Simulation summary

We ran hybrid DFT (HSE06) on wurtzite-stannite CZGeSe and found that its energy at which optical absorption first reaches 10 per micrometre is 2.079 eV, its 589 nm reflectivity is 27.90 %, its 589 nm refractive index is 3.158, its imaginary part of the refractive index at 589 nm is 0.481, its 193 nm refractive index is 2.525 and its imaginary part of the refractive index at 193 nm is 1.586.
When Be2S3Zn in Cc, no. 9 is calculated with MS-PBEl, the energy at which optical absorption first reaches 10 per micrometre is 4.947 eV, the 589 nm reflectivity is 16.96 %, the 589 nm refractive index is 2.400, the imaginary part of the refractive index at 589 nm is 0.000, the 193 nm refractive index is 3.712 and the imaginary part of the refractive index at 193 nm is 1.519.